First-principles data

According to r2SCAN meta-GGA, the (10-10) surface of FeCo5 [P-3m1] (13.6 Å film) (remark: doubtful: the cells may differ in a second way, such as a distortion that only some of them made, so their differences needn't come from the stated change) has a magnetization M of 1.90 Bohr magnetons per atom. According to GGA-PBEsol, intermetallic NbMoCo5Al [Amm2] has a density of states N(E) averaged over approximately EF ± 0.4 eV of 0.869 states/eV per atom.